Simulation summary

formula, system, method, shortest bond length between an Zr atom of the adsorbate and an N atom of the surface [Å]
Zr(NMe2)4 adsorbed on bare TiN(100), "undissociated, 0.86 molecules/nm²", vdW-DF2, 2.41